Calculated properties

SiO2/GaN stack with interfaces on the polar GaN faces, O atom (bonded to 3 Si at 1.76 to 1.84 Å; 2.8 Å from the defect's centre; 2.9 Å into the amorphous SiO2 from the interface at the Ga face (0001) of GaN) at an O vacancy (charge +2; 4.4 Å into the amorphous SiO2 from the interface at the Ga face (0001) of GaN) in a stack; r2SCAN ΔSCF on HSE06 geometries (remark: atoms' shifts narrowly missed their lab check; one small model of the interface; includes a wider rearrangement of the stack; atoms move off their sites; the defect has rebonded away from its first site); O 1s core-level shift with respect to the mean binding energy in the interior of a-SiO2 without the defect: 1.86 eV
In2O3 (amorphous), O atom (of a hydroxyl; neighbours In at 2.20 Å (which has 5 O), In at 2.24 Å (6 O), In at 2.35 Å (6 O); H at 0.990 Å; 0.99 Å from the defect) at interstitial H (charge -1; as a hydroxyl; nearest metals In at 2.6 Å, In at 2.7 Å, In at 2.8 Å, In at 2.9 Å and In at 3.0 Å); HSE06 ΔSCF on r2SCAN geometries (remark: a learned potential made the glass; metals trap two of the electrons, and in HSE06 such forms are almost never as stable as charge +1; includes a lasting rearrangement of the glass; without the cell's charged background, about 0.2 eV higher per unit of positive charge); O 1s core-level binding energy shift relative to the O average in the defect-free film: 1.47 eV
a-SiO2/a-InGaZnO4 stack, O atom (bonded to 2 Si at 1.62 Å with an angle of 123°; 5.8 Å into the amorphous SiO2 from the interface) in a stack; r2SCAN ΔSCF on HSE06 geometries (remark: atoms' shifts narrowly missed their lab check; one small model of the interface; includes this model's interface dipole); ΔBE(O 1s) vs. the amorphous InGaZnO4 interior mean: 1.56 eV
amorphous Al2O3 on amorphous InGaZnO4, O atom (bonded to 1 Ga at 1.85 Å and 2 Zn at 1.90 to 1.95 Å; 4.6 Å from the defect's centre; 1.7 Å into the amorphous InGaZnO4 from the interface) at an O vacancy with added N (charge -1; 2.5 Å into the amorphous InGaZnO4 from the interface) in a stack; HSE06 ΔSCF (remark: atoms' shifts narrowly missed their lab check; one small model of the interface; includes a wider rearrangement of the stack); O 1s core-level shift with respect to the mean binding energy in the interior of a-InGaZnO4 without the defect: -0.73 eV
pristine Ru(0001), O atom (bonded to O, and to Ru of the surface) of intact adsorbed O2, areal coverage of 0.99 per square nanometer; PBEsol ΔSCF on r2SCAN+rVV10 geometries (remark: not checked against measurements; at best metastable, as a reacted form is lower); XPS chemical shift of O 1s vs. O bonded to 2 H in H2O(g) (adsorbate-free surface work function added): -4.22 eV
monoclinic HfO2(001) on amorphous SiO2, O atom (bonded to 2 Si at 1.69 to 1.70 Å and 1 Hf at 2.32 Å; 6.4 Å from the defect's centre; 0.6 Å into the amorphous SiO2 from the interface) at interstitial H (charge +1; 0.4 Å into the amorphous SiO2 from the interface) in a stack; HSE06 ΔSCF (remark: atoms' shifts narrowly missed their lab check; one small model of the interface); EB(O 1s, with defect) − EB(O 1s, same atom without defect): 0.21 eV
amorphous mixed oxide of indium, gallium and zinc in the atomic proportions 4:2:3, O atom (of a hydroxyl; neighbours Zn at 2.09 Å (which has 5 O), In at 2.18 Å (6 O), In at 2.34 Å (6 O); H at 0.994 Å; 0.99 Å from the defect) at interstitial H (charge +1; as a hydroxyl; nearest metals Zn at 2.3 Å, In at 2.6 Å, In at 2.6 Å, Zn at 2.6 Å and In at 3.0 Å); LAK ΔSCF on r2SCAN geometries (remark: a learned potential made the glass; the structure isn't a minimum in HSE06; includes a lasting rearrangement of the glass; without the cell's charged background, about 0.2 eV higher per unit of positive charge); O 1s core-level binding energy shift relative to the O average in the defect-free film: 1.06 eV
m-HfO2, Mg–Sn defect pair (Mg_{Hf}–Sn_{Hf}), charge 0, atom: O with 1 O at 1.49 Å, 1 Mg at 2.06 Å and 1 Hf at 2.20 Å, 2.1 Å from the defect; HSE06 ΔSCF on r2SCAN geometries (remark: such values missed their lab check); O 1s core-level shift relative to the same site in the perfect crystal: 2.25 eV; ΔEB(O 1s) relative to the perfect-crystal O site average: 1.99 eV
bare (0001) β-Si3N4, O atom (in C5H7O2; bonded to C, and to Si of the surface; accepting an H bond from N; one of 2 alike) of reacted acetylacetone (enol) (split into C5H7O2 (on N and Si) and H (on N)), areal coverage of 0.67 per square nanometer; PBEsol ΔSCF on r2SCAN+rVV10 geometries (remark: not checked against measurements; the surface is metastable, as it has a lower form; other products may be lower); ΔEB(O 1s) vs. C-bound O in Hacac(g): -0.01 eV
amorphous In-Ga-Zn oxide (In:Ga:Zn = 3:1:1), O atom (neighbours In at 2.12 Å (which has 6 O), In at 2.13 Å (6 O), In at 2.14 Å (4 O); 2.59 Å from the defect) at interstitial H (charge -1; as H on metal; nearest metals In at 1.8 Å, Ga at 1.9 Å, In at 2.8 Å, In at 3.0 Å and In at 3.2 Å); r2SCAN ΔSCF (remark: not checked against measurements; a learned potential made the glass; usually not the lowest form at this charge; without the cell's charged background, about 0.2 eV higher per unit of positive charge); O 1s core-level binding energy shift relative to the O average in the defect-free film: -0.73 eV
amorphous mixed oxide of indium, gallium and zinc in the atomic proportions 2:1:1, O atom (neighbours In at 2.15 Å (which has 6 O), In at 2.19 Å (6 O), In at 2.25 Å (6 O), In at 2.27 Å (6 O)), melt-quench model no. 3, without defects; r2SCAN ΔSCF (remark: not checked against measurements; a learned potential made the glass); O 1s core-level binding energy shift relative to the O average in the defect-free film: -0.29 eV
SiO2 on Si(001) under 1.5% biaxial tension, O atom (bonded to 2 Si at 1.61 to 1.62 Å with an angle of 156°; 3.7 Å from the defect's centre; 2.1 Å into the amorphous SiO2 from the interface) at a Si dangling bond (backed by three Si) (charge 0; spin moment 1 μB; 0.9 Å into the Si from the interface) in a stack; HSE06 ΔSCF (remark: atoms' shifts narrowly missed their lab check; one small model of the interface; the mean of any spin-split line); O 1s core-level shift with respect to the mean binding energy in the interior of a-SiO2 without the defect: -0.08 eV